Computed values

Compound  Symmetry  System  measured  Functional  Remark  CBM effective mass [m_0]
K2NaLaF6  I4/m  -  -  r²SCAN  -  0.57
Ca3Sc3Sn2TaO14  P321, #150  at p = 6 GPa  -  HSE  -  0.55
BiInSe3  R3m, #160  -  -  LDA  doubtful  0.21
beta-oxygen  R-3m, #166  (0001) biaxial strain, ε = -1%  -  TM  -  2.94
cubic double perovskite Ba2BiTaO6  -  -  -  HSE  -  0.70
Pb2HgS2Cl2  C2/m  -  -  GGA-PBEsol  -  0.51
PbSnSeTe  P63mc, #186  -  -  HLE17  -  0.40
tantala  C2/m, #12  +1.6% strain applied along the [001] axis  -  GGA-PBEsol  -  0.72
PbSbAsO6  P312  on the lattice of BaSbAsO6  -  GGA-PBEsol  -  0.33
C26H26S2  P-1, #2  at p = 2 GPa  -  HSE06+D3(BJ)  doubtful: the cell isn't fully relaxed  2.48
BaPbSn2O6  Pmm2  -  -  r²SCAN  -  0.25
36H-silicon carbide  P3m1, #156  -  SiC (α, P63mc): electron mass = 0.6 m_e (averaged effective mass)  GGA-PBEsol  -  0.50